Simulation summary

With GGA-PBEsol, we obtain for orthorhombic Sr4Ag(010) [Fdd2, orthorhombic] (slab thickness = 7.5 Å) a WF of 2.60 eV. Calculations on gallium at the germanium position (GaGe) (site 3 of 7) in trigonal ordered Sn0.4375Ge0.4375Si0.125 [P3m1, trigonal] (1 out of 21) with r²SCAN yield a ΔE_sub of 0.07 eV. Calculations on magnesium at the gold position (MgAu) (site 1 of 2) in monoclinic KAuCl4 [P21/c, monoclinic] (1 out of 4) with DSH (remark: doubtful) yield a calculated largest spacing between adjacent energy levels near the Fermi level of 4.075 eV. With GGA-PBEsol, we obtain for monoclinic Ba2CaIn2Sb4(010) [C2/m, monoclinic] (slab thickness = 7.7 Å) a WF of 3.57 eV. With GGA-PBEsol, we obtain for chromium at the titanium position (CrTi) in L21 TiCu2Al (1 out of 8) a D(E) averaged from about 0.4 eV below to about 0.4 eV above EF of 0.468 states/eV per atom, a spin polarization P close to the Fermi level of 15.95 %, a total magnetic moment per cell of 3.266 Bohr magnetons and a highest spin moment of any atom of 2.998 Bohr magnetons. With GGA-PBEsol, we obtain for the (010) surface of Zr5NbC6 [C2/m] (14.7 Å film) a WF of 3.21 eV. Calculations on the (010) surface of HfNbNiSi2 [C2/m] (3.8 Å film) with r²SCAN+rVV10 yield a WF of 4.44 eV. Calculations on Be15FeCu16 [Fm-3m] with HISS (remark: doubtful: the run may have ended in a false, metastable or unconverged electronic or spin state) yield a D(E) averaged from about 0.4 eV below to about 0.4 eV above EF of 0.224 states/eV per atom, a spin polarization P close to the Fermi level of -7.70 % and a highest spin moment of any atom of 3.192 Bohr magnetons. With r²SCAN, we obtain for cubic ordered ScTe0.25Se0.75 [Pm-3m, cubic] an average volume per atom of 21.8 Å^3/atom. With SOGGA, we obtain for MnFe2Co3 [Cmmm] a magnetization M of 2.03 μB per atom. Calculations on α-ZrI2 [P21/m] with HSE06+D3 yield a calculated Eg (direct) of 0.774 eV. In the lab, it shows a band gap of 0.1 eV (α (β-MoTe2 type), approximate, electrical). With SevenNet-0 (machine-learned potential), we obtain for tetragonal Ca3ScCu3Au [I4/mmm, tetragonal] an average volume per atom of 21.5 Å^3/atom.